DFT results

crystal  symmetry  case  functional  remark  result
AlGa2In2N6Sc  Cm  -  PET-OMat-S (machine-learned potential)  -  shear modulus (Hill average) 67.64 GPa; Young's modulus (Hill average) 175.7 GPa; highest zone-centre vibration of the computed cell 699.5 cm⁻¹; energy of mixing from ScIn2Ga3N6 and ScIn2Al3N6 in the Cm structure -0.779 meV/atom; Poisson's ratio (Hill average) 0.299; longitudinal speed of sound in a polycrystal 6.591 km/s
fcc palladium  -  -  RPBE  doubtful  density of states within about 0.4 eV of the Fermi level 1.606 states/eV per atom
ordered AlAs0.5Sb0.5 (11-20) surface  R3m  4.2 Å slab  SCAN  -  calculated band gap 1.9 eV
Y2CH2 (11-20) surface  P-3m1  3.6 Å slab  PET-OMAD-S (machine-learned potential)  -  surface energy 1.3 J/m2
InScS3  P63/mmc  (10-10) surface, 3.6 Å film  GGA-PBE  -  ionization energy 6.2 eV
Al2InN4Sc  Pmmm  -  LDA  -  shear modulus (Hill average) 155.7 GPa; Young's modulus (Hill average) 381.9 GPa; highest zone-centre vibration of the computed cell 730.0 cm⁻¹; Poisson's ratio (Hill average) 0.227; longitudinal speed of sound in a polycrystal 8.899 km/s; transverse speed of sound in a polycrystal 5.290 km/s
WTiIr2O8  Immm  (001) surface, 9.8 Å film  GGA-PBEsol  -  mean distance to the nearest neighbour 1.941 Å; distance between the film's outermost nuclei 8.869 Å; shortest distance between two atoms 1.834 Å
brucite H2MgO2  P-3m1  2D sheet, 2-layer-thick film  TPSS  -  ionization energy 4.5 eV